Computed values

1. hexagonal LuHgPb (space group P6_3/mmc): r²SCAN average DOS within approximately ±0.2 eV of the Fermi level 0.299 states/eV per atom